Calculations on Mo2BGe (space group P6_3/mmc) with r2SCAN yield a formation energy per atom of -0.24 eV atom⁻¹.
With optB86b-vdW, we obtain for PdRuAs (space group F-43m) an average DOS within approximately ±0.2 eV of the Fermi level of 0.476 states/eV per atom and a mean carrier speed at the Fermi energy of 6.061 10⁵ m/s.
With r2SCAN, we obtain for Be2MgSb2 (space group P-3m1) (remark: without LO-TO splitting) a maximum zone-center phonon frequency (no LO-TO splitting) of 425 1/cm.
Calculations on Nb3Zr3N4 (space group R32) with r2SCAN yield an average DOS within approximately ±0.2 eV of the Fermi level of 0.491 states/eV per atom.